Simulation summary

[LAK on r2SCAN geometries] low-density amorphous structure of InGaZnO₄ at 5.53 grams per cubic centimetre, In atom (bonded to 6 O at 2.08 to 2.47 Å), defect-free, quenched sample 1 (remark: such values missed their lab check, which had only other elements; a learned potential made the glass): ¹¹⁵In quadrupole coupling C_Q (eQV_zz/h) = 178 MHz